Calculated properties

Compound  Symmetry  Functional  Shear modulus [GPa]  Modulus of elasticity in tension [GPa]  measured
MnCrP2  Pmc21  r2SCAN meta-GGA  74  167  -
Be2Hf  P6/mmm  DFT (PBEsol)  108  254  -
InTi3C4  Pm-3m  r2SCAN meta-GGA  142  353  -
AlGaCu2S4  I-4  r²SCAN+rVV10  38  101  -
Cs2GeS3  C2/m  r²SCAN+rVV10  7.7  20.4  -
DyRb2P5O15  Cc  r2SCAN meta-GGA  29  76  -
AlB2-type NbB2  P6/mmm  r2SCAN meta-GGA  212  514  Young's modulus 650 GPa (hexagonal)
Sr2GdCu2TaO8  I4/mcm  r²SCAN+U  81  204  -
ZnBaOTe  Cmcm  r2SCAN meta-GGA  29  72  -
GaFe3Sc2  R-3m  r2SCAN meta-GGA  71  174  -
BeMgSi2P4  I-4  r2SCAN meta-GGA  52  130  -
TiNiLa2O6  P21/m  r²SCAN+U  82  210  -
Pb2IClF2  P4mm  r²SCAN+rVV10  18  47  -
Ba2As  I4/mmm  r²SCAN+rVV10  18  45  -
B20 CoSi  P213  r2SCAN meta-GGA  133  337  -
Ge2Se3  R-3m  r²SCAN+rVV10  13  35  Ge2Se3 (amorphous): shear modulus 8.86 GPa (glass, listed for glass transition range)